Crystal  Case  Theory  Remark  Core-level Mg 2p3/2 binding-energy shift (relative to Mg bonded to 10 C in gaseous MgCp2) [eV]
hydroxylated MgO(111) substrate with 13.1 × 10¹⁴ bridging OH groups/cm²  Mg atom (in C5H5Mg; bonded to 5 C, and to 3 O of the surface) of the adsorbed product of the step O-H* + MgCp2 → O-Mg(C5H5)* + CpH, coverage 1.09 per nm²  PBEsol ΔSCF on r²SCAN+rVV10 geometries  not checked against measurements; the product may have lower forms  -3.97